Calculated properties

[r2SCAN meta-GGA] HfO2 (space group P42/nmc), W substituting for Hf, 1 in 16 (remark: doubtful: two programs disagree under PBEsol): largest spin moment on one atom = 1.118 μB
[TASK] Cs₂F₅Mn (space group P4/mmm) (remark: not the ground state): largest spin moment on one atom = 3.851 μB
[HSE06 hybrid DFT] cubic hafnium pyrovanadate (space group Pa-3), C-for-O substitution (next to 2 V), 1 out of 28 (remark: doubtful: two programs disagree under PBEsol): largest spin moment on one atom = 0.993 μB
[HSE06 hybrid DFT] hollandite-type manganese dioxide, (110) face, slab thickness = 20.6 Å (remark: not the ground state): largest spin moment on one atom = 2.774 μB